At the r2SCAN+rVV10 level, tetragonal SrTiO3(001) with TiO2 termination, initially bare, after uptake of 0.8 HBr/nm² (1.21 nm² cell) shows a change in vacuum level on surface modification, aligned to the potential in the slab interior of 0.66 eV.